First-principles data

compound & symmetry & theory & remark & result \\
\hline
AlAuS2 & R-3m, No. 166 & r²SCAN+D3(BJ) & without LO-TO splitting & top optical phonon 481 cm⁻¹ \\
ScBiS3 & P21/m, No. 11 & hybrid DFT (HSE06) & - & calculated smallest direct gap 2.398 eV \\
Ti3CO8 & P1, No. 1 & SevenNet-0 (machine-learned potential) & - & volume 20.1 Å³ per atom \\
Ga3AsS2 & Immm, No. 71 & hybrid DFT (HSE06) & - & energy of formation -0.34 eV per atom \\